HSE06 on r2SCAN geometries run on a-InGaZnO4 (cooling rate 3 K/ps), O atom (bonded to 3 In and 1 Ga; 3.89 Å from the defect) at interstitial H (charge +1; as a hydroxyl; nearest metals Zn at 2.3 Å, Ga at 2.4 Å, Zn at 2.4 Å, In at 2.6 Å and Zn at 2.7 Å) (remark: such values missed their lab check; a learned potential made the glass) finished: C_Q(¹⁷O) = -3.18 MHz
HSE06 on r2SCAN geometries run on amorphous indium gallium zinc oxide with an atomic ratio of In:Ga:Zn = 3:1:1, O atom (bonded to 3 In and 1 Ga at 1.87 to 2.30 Å), quenched sample no. 3, free of defects (remark: such values missed their lab check; a learned potential made the glass) finished: C_Q(¹⁷O) = 2.69 MHz
HSE06 on r2SCAN geometries run on amorphous In-Ga oxide (In:Ga = 1:1), O atom (bonded to 1 In and 2 Ga at 1.82 to 2.20 Å), defect-free, quenched sample 2 (remark: such values missed their lab check; a learned potential made the glass) finished: C_Q(¹⁷O) = 4.40 MHz
HSE06 on r2SCAN geometries run on non-crystalline In-Zn oxide of metal composition In:Zn = 5:1, O atom (bonded to 2 In and 1 Zn at 2.04 to 2.08 Å), quenched sample no. 2, free of defects (remark: such values missed their lab check; a learned potential made the glass) finished: C_Q(¹⁷O) = 2.87 MHz
HSE06 on r2SCAN geometries run on amorphous indium gallium zinc oxide with an atomic ratio of In:Ga:Zn = 1:1:4, O atom (bonded to 1 In and 3 Zn; 3.40 Å from the defect) at interstitial H (charge +1; as a hydroxyl; nearest metals Zn at 2.4 Å, Ga at 2.5 Å, Zn at 2.7 Å, Zn at 2.7 Å and Zn at 2.7 Å) (remark: such values missed their lab check; a learned potential made the glass; includes a lasting rearrangement of the glass) finished: C_Q(¹⁷O) = 3.55 MHz
LAK on r2SCAN geometries run on amorphous indium gallium zinc oxide with an atomic ratio of In:Ga:Zn = 5:1:3, O atom (bonded to 3 In; 3.02 Å from the defect) at an O vacancy (charge +2; the missing O was bonded to 3 In and 1 Zn; nearest metals In at 2.3 Å, In at 2.3 Å, Zn at 2.6 Å, In at 2.6 Å and In at 3.7 Å) (remark: such values missed their lab check; a learned potential made the glass) finished: C_Q(¹⁷O) = 3.77 MHz
LAK on r2SCAN geometries run on amorphous Ga2O3, O atom (neighbours Ga at 1.76 Å (which has 4 O), Ga at 1.84 Å (4 O), Ga at 2.31 Å (5 O); 2.77 Å from the defect) at an O vacancy (charge +2; the missing O was bonded to 3 Ga; nearest metals Ga at 2.1 Å, Ga at 2.4 Å, Ga at 3.0 Å, Ga at 3.2 Å and Ga at 3.5 Å) (remark: such values missed their lab check; a learned potential made the glass; the structure isn't a minimum in HSE06; includes a lasting rearrangement of the glass) finished: C_Q(¹⁷O) = -4.38 MHz, quadrupolar asymmetry parameter η_Q = 0.86
HSE06 on r2SCAN geometries run on amorphous indium gallium zinc oxide with an atomic ratio of In:Ga:Zn = 2:1:1, O atom (neighbours Ga at 1.89 Å (which has 4 O), In at 2.11 Å (6 O), Zn at 2.14 Å (4 O), In at 2.25 Å (6 O); 3.95 Å from the defect) at an O vacancy (charge +2; the missing O was bonded to 2 In, 1 Ga and 1 Zn; nearest metals Zn at 2.2 Å, Ga at 2.4 Å, In at 2.4 Å, In at 2.6 Å and Zn at 3.5 Å) (remark: such values missed their lab check; a learned potential made the glass) finished: C_Q(¹⁷O) = -2.58 MHz, quadrupolar asymmetry parameter η_Q = 0.79
LAK on r2SCAN geometries run on amorphous In-Zn oxide (In:Zn = 1:1), O atom (bonded to 3 In and 2 Zn; to 2 In and 2 Zn without the defect; 3.73 Å from the defect) at an O vacancy (charge 0; the missing O was bonded to 4 In; nearest metals In at 1.9 Å, In at 2.1 Å, In at 2.2 Å, In at 2.4 Å and Zn at 3.5 Å) (remark: such values missed their lab check; a learned potential made the glass; it may ionize in a larger cell) finished: C_Q(¹⁷O) = -2.11 MHz
r2SCAN run on amorphous In-Ga oxide (In:Ga = 2:1), O atom (bonded to 2 In and 1 Ga; 2.22 Å from the defect) at interstitial H (charge -1; as a hydroxyl; nearest metals In at 2.4 Å, In at 2.5 Å, In at 2.6 Å, Ga at 2.8 Å and In at 3.1 Å) (remark: such values missed their lab check; a learned potential made the glass; the structure isn't a minimum in HSE06; it may ionize in a larger cell; metals trap two of the electrons, and in HSE06 such forms are almost never as stable as charge +1) finished: C_Q(¹⁷O) = 4.71 MHz, quadrupolar asymmetry parameter η_Q = 0.67
r2SCAN run on amorphous indium gallium zinc oxide with an atomic ratio of In:Ga:Zn = 1:3:2, O atom (bonded to 3 Ga and 1 Zn; 2.55 Å from the defect) at an O vacancy (charge +2; the missing O was bonded to 3 Ga; nearest metals Ga at 2.3 Å, Ga at 2.6 Å, Ga at 2.8 Å, Ga at 2.8 Å and Zn at 2.9 Å) (remark: such values missed their lab check; a learned potential made the glass) finished: C_Q(¹⁷O) = 2.29 MHz, quadrupolar asymmetry parameter η_Q = 0.76
r2SCAN run on non-crystalline In-Zn oxide of metal composition In:Zn = 1:5, O atom (bonded to 4 Zn; 3.05 Å from the defect) at interstitial H (charge -1; as H on metal; nearest metals Zn at 1.6 Å, Zn at 1.7 Å, Zn at 2.7 Å, Zn at 2.8 Å and In at 2.8 Å) (remark: such values missed their lab check; a learned potential made the glass; usually not the lowest form at this charge) finished: C_Q(¹⁷O) = 2.32 MHz, quadrupolar asymmetry parameter η_Q = 0.67
HSE06 on r2SCAN geometries run on amorphous indium gallium zinc oxide with an atomic ratio of In:Ga:Zn = 1:1:2, O atom (bonded to 1 In, 2 Ga and 1 Zn; 3.98 Å from the defect) at interstitial H (charge +1; as a hydroxyl; nearest metals Zn at 2.6 Å, In at 2.6 Å, In at 2.8 Å, Zn at 2.8 Å and Ga at 3.0 Å) (remark: such values missed their lab check; a learned potential made the glass) finished: C_Q(¹⁷O) = -3.91 MHz
r2SCAN run on amorphous indium gallium zinc oxide with an atomic ratio of In:Ga:Zn = 3:2:1, O atom (bonded to 1 In and 2 Ga at 1.86 to 2.07 Å), quenched sample no. 2, free of defects (remark: such values missed their lab check; a learned potential made the glass) finished: C_Q(¹⁷O) = 6.30 MHz, quadrupolar asymmetry parameter η_Q = 0.29
LAK on r2SCAN geometries run on amorphous indium gallium zinc oxide with an atomic ratio of In:Ga:Zn = 3:1:2, O atom (bonded to 2 In and 1 Zn; 1.67 Å from the defect) at interstitial H (charge +1; as a hydroxyl; nearest metals Zn at 2.3 Å, Zn at 2.3 Å, In at 2.6 Å, In at 2.9 Å and In at 3.0 Å) (remark: such values missed their lab check; a learned potential made the glass) finished: C_Q(¹⁷O) = 4.08 MHz
LAK on r2SCAN geometries run on amorphous indium gallium zinc oxide with an atomic ratio of In:Ga:Zn = 2:1:2, O atom (bonded to 1 In, 1 Ga and 2 Zn; 2.83 Å from the defect) at an O vacancy (charge +2; the missing O was bonded to 2 In, 1 Ga and 1 Zn; nearest metals Ga at 2.1 Å, Zn at 2.4 Å, In at 2.4 Å, In at 2.6 Å and Ga at 3.2 Å) (remark: such values missed their lab check; a learned potential made the glass) finished: C_Q(¹⁷O) = 3.58 MHz
LAK on r2SCAN geometries run on amorphous Ga-Zn oxide (Ga:Zn = 1:2), O atom (bonded to 1 Ga and 3 Zn; 3.22 Å from the defect) at interstitial H (charge +1; as a hydroxyl; nearest metals Ga at 2.4 Å, Zn at 2.5 Å, Zn at 2.6 Å, Ga at 2.8 Å and Zn at 3.1 Å) (remark: such values missed their lab check; a learned potential made the glass) finished: C_Q(¹⁷O) = 2.21 MHz
r2SCAN run on amorphous indium gallium zinc oxide with an atomic ratio of In:Ga:Zn = 2:2:1, O atom (bonded to 2 In, 1 Ga and 1 Zn at 1.94 to 2.22 Å), quenched sample no. 8, free of defects (remark: such values missed their lab check; a learned potential made the glass) finished: C_Q(¹⁷O) = 1.29 MHz, quadrupolar asymmetry parameter η_Q = 0.78
r2SCAN run on non-crystalline Ga-Zn oxide of metal composition Ga:Zn = 1:5, O atom (bonded to 1 Ga and 3 Zn at 1.93 to 2.13 Å), quenched sample no. 2, free of defects (remark: such values missed their lab check; a learned potential made the glass) finished: C_Q(¹⁷O) = -3.22 MHz, quadrupolar asymmetry parameter η_Q = 0.50
r2SCAN run on amorphous indium gallium zinc oxide with an atomic ratio of In:Ga:Zn = 10:1:1, O atom (bonded to 3 In at 2.09 to 2.18 Å), quenched sample no. 1, free of defects (remark: such values missed their lab check; a learned potential made the glass) finished: C_Q(¹⁷O) = 4.62 MHz, quadrupolar asymmetry parameter η_Q = 0.38